crystal  symmetry  case  method  remark  result
SiI$_{4}$* → SiI$_{3}$* + I* on Si/Ti-terminated Ti$_{5}$Si$_{3}$(0001)  -  -  harmonic transition-state theory on optB88-vdW//rev-vdW-DF2  the same calculation in rev-vdW-DF2 missed its lab check on barriers; the program warned about an electronic state; an earlier saddle may be higher; it probably has a faster way to split; no saddle, and the path may rise further  log10 of the forward rate constant in s⁻¹ (200 °C) 12.3; log10 of the forward rate constant in s⁻¹ (300 °C) 12.3; log10 of the forward rate constant in s⁻¹ (400 °C) 12.2; log10 of the backward rate constant in s⁻¹ (300 °C, per site at unit coverages) -16.5; log10 of the reaction probability per collision from the gas (300 °C) 0.0
SiMe4 adsorbed on α-cristobalite SiO2(101) with 4.9 F per nm²  -  adsorbed without dissociation, 0.61/nm²  r²SCAN+rVV10  not checked against measurements  adsorption energy (negative if bound) -0.36 eV
4H-SiC  -  silicon-titanium pair (SiC–TiSi), 4H polytype, charge -1, spin 1/2, on the quasi-cubic site of C and the quasi-cubic site of Si, about Cs symmetry, nucleus: Si with 4 C at 1.84 to 1.89 Å, 3.16 Å from the atom with the most spin, mean of 2 alike  DD-PBE0 on HSE06 geometries  the isotropic part lacks core polarization  isotropic ²⁹Si hyperfine coupling a -13.5 MHz; axial ²⁹Si hyperfine coupling b (A∥ = a + 2b) -0.75 MHz
ZrO$_{2}$  No. 29  iron interstitial defect (Fe$_\text{i}$)  r²SCAN with HSE06 band edges  a lower state may be missing; less sure for a partly filled d or f shell; the host's gap may be too narrow  transition level above valence band (+4/+3) 1.15 eV; transition level below conduction band (+4/+3) 4.35 eV; transition level above valence band (+3/+2) 2.14 eV; transition level below conduction band (+3/+2) 3.36 eV; transition level above valence band (+2/+1) 2.87 eV; transition level below conduction band (+2/+1) 2.63 eV
HCl etching of the Sn-O bond of the Sn(OH)$_{3}$-OIn(OH)$_{2}$(H$_{2}$O) cluster (model of an In, Ga, Zn or Sn oxide, e.g. IGZO or ITO) in water  -  via initial addition of the incoming ligand to the metal, 1 M etchant as a preformed complex, 3 added explicit waters  ωB97M-V/C-PCM//B3LYP-D4  this method missed its lab check; the metal has fewer neighbors than in many solids, so may react far more easily than its film; the metal may hold too few waters; ωB97M-V's barriers on metals are below measured ones; forms with a further bridge, which can be much lower, were left out  Gibbs energy barrier at 25 °C (largest rise from the reactants or any minimum reached first) 41.4 kJ/mol; log10 of the Eyring rate per bond in s⁻¹ (25 °C, 1 mol/L of preassociated etchant) 5.5
bare W(110)  -  F atom (bonded to N; one of 3 alike) of intact adsorbed NF3, coverage 0.88 per nm²  RPBE ΔSCF on r²SCAN+rVV10 geometries  not checked against measurements; at best metastable, as a reacted form is lower  core-level F 1s binding-energy shift (relative to F bonded to N in gaseous NF3, after adding the adsorbate-free surface's work function) -4.01 eV
SiH$_{3}$SiH$_{2}$SiH$_{2}$ adsorbed on (112)-oriented, Si-terminated tetragonal WSi$_{2}$ after prior adsorption of 8.0 Cl atoms/nm²  -  lateral cell area: 1.24 nm²  rev-vdW-DF2  the surface itself rearranges; the layer rearranges into a lower form than its reference; the layer has a lower arrangement that the search missed; may include a further rebuilding of the surface  shortest bond from adsorbate Si to surface Si 2.37 Å; longest Si-H bond length within the adsorbate 1.50 Å; Si-Si bond length within the adsorbate 2.35 Å
reaction Si3H8* → SiH3SiH2SiH2* + H* on Si-terminated CoSi2(111) precovered with 2.7 Me-amd per nm²  -  1.49 nm² cell, Me-amd: N,N'-dimethylacetamidinate  rev-vdW-DF2  this method missed its lab check on clean surfaces' barriers; the layer has a lower arrangement that the search missed; the clean surface's cell may differ in width; the clean surface's value is doubtful  energy of the transition state less that on the clean surface, both relative to the gas 0.44 eV